{"compound": "Gd3GaO6", "space_group": "Cmc21", "method": "r2SCAN (on a learned potential's structures, which DFT didn't relax again where its forces were small, with any size correction from that potential's own relaxations)", "lowest energy barrier for long-range migration of interstitial Cu [eV]": 0.564}